First-principles data

crystal; symmetry; theory; remark; energy of mixing from Sr2Sb and Sr2As in the I4/mmm structure [meV/atom]
orthorhombic ordered Sr2Sb0.5As0.5; Cmcm; DFT-LDA; doubtful: it includes the strain energy of another functional's geometry; 13.01